binary-encounter-Bethe (BEB) theory on G0W0 levels//ωB97X-D3(BJ) gives gaseous ReF4 (name: rhenium tetrafluoride) (remark: not checked against measurements) a total electron-impact ionization cross section at 12 eV of 0.0486 Å², a total electron-impact ionization cross section at 15 eV of 0.310 Å², a total electron-impact ionization cross section at 20 eV of 1.74 Å², a total electron-impact ionization cross section at 30 eV of 4.61 Å², a total electron-impact ionization cross section at 50 eV of 7.55 Å² and a total electron-impact ionization cross section at 70 eV of 8.78 Å².

r2SCAN predicts that an O atom (bonded to 1 In, 1 Ga and 2 Zn; 3.03 Å from the defect) at an O vacancy with one H 2.2 Å away (charge -1; as H on metal; the missing O was bonded to 2 Ga and 1 Zn; the metals nearest to the vacant site are Ga at 1.6 Å, Ga at 1.6 Å, Zn at 2.1 Å, Ga at 3.2 Å and Zn at 3.4 Å) in amorphous InGaZnO4 (cooled at 3 K/ps) (remark: not checked against measurements; a learned potential made the glass; metals trap two of the electrons, and in HSE06 such forms are almost never as stable as charge +1; without the cell's charged background, about 0.2 eV higher per unit of positive charge; with the core hole its sign may differ) has an initial-state O 1s binding-energy shift (relative to its element's mean in the defect-free film) of 0.29 eV and an initial-state O 1s binding-energy shift (relative to the same atom without the defect) of 0.09 eV.

HISS gives near-interface trivalent silicon (two Si back bonds, one O back bond), HfSiO4 on Si(001) (0.7 Å into the Si from interface 1, the upper (001) face of Si against HfSiO4, total charge 0, reaction: among the atoms of Si• + HCl, a step that breaks O-Hf and O-H and forms Si-H and Si-Cl) (remark: one path at one site in one model; the start was held apart, and is no minimum; not checked against measurements) a reaction energy (final less initial state) of -0.83 eV.

HSE06-D3(BJ)//r2SCAN+rVV10 predicts that the etch step *HfF + HF(g) → *HfF-F + H (on 1 O), where F is shared with Hf (HF splitting its H-F bond; once the site has reacted with 1 HF) on unmodified (-111) face of monoclinic-phase HfO2 (surface unit cell of 1.31 nm²) (remark: not checked against measurements; a higher saddle may lie on the way; the saddle covers only a later part of the step; the saddle covers only part of the step) has a reverse barrier of 0.01 eV.

RPBE//rev-vdW-DF2 gives HCOO adsorbed on Ru(0001) precovered with 1.3 hfac per nm² (1.59 nm² cell, hfac: hexafluoroacetylacetonate) (remark: the same calculation in rev-vdW-DF2 missed its lab check on clean surfaces) a formation energy (against H2O(g), CH4(g) and H2(g)) of 1.64 eV.

transition-state theory on HSE06-D3(BJ)//r2SCAN+rVV10 with a CCSD(T) cluster correction gives the reaction O-SiMe2(OMe)* + H2O → O-SiMe2(OH)* + MeOH (co-reactant's ligand exchange; following O-H* + SiMe2(OMe)2 → O-SiMe2(OMe)* + MeOH; the grafted Si is bonded to one O of the surface) on α-cristobalite SiO2(101) surface with 4.9 single silanol groups/nm² (1.63 nm² surface cell) (remark: r2SCAN+rVV10 missed its lab check on barriers; a higher saddle may lie on the way) a log10 of the rate constant of crossing the barrier in s⁻¹ (from the adsorbed state, 300 °C) of -0.9 and a log10 of the rate constant of crossing the barrier in s⁻¹ (from the adsorbed state, 400 °C) of 0.9.

r2SCAN predicts that the complex formed by P substituting for Si and Sc substituting for Si in 4H-SiC (4H polytype, charge 0, C1 symmetry, local vibrational mode: the only one, mostly of atoms other than the defect's P, in a phonon gap) (remark: its lab check passed, but had no case like this) has an isotope shift of the harmonic wavenumber (¹³C in place of ¹²C at a C 1.74 Å from the defect's P) of -16.1 cm-1.

r2SCAN+rVV10 predicts that the reaction SnH3* + H* → SnH2* + H2(g) (elimination from an adsorbed fragment; the group's H leaves with the other site's H) at two bonded surface atoms (Si-SnH3 and Si-H) on Si(110) slab with the remaining surface sites capped by H atoms (1.25 nm² surface cell) (remark: the path's product lies well above the lowest) has a zero-point correction to the reaction energy (to the separated products) of -0.14 eV.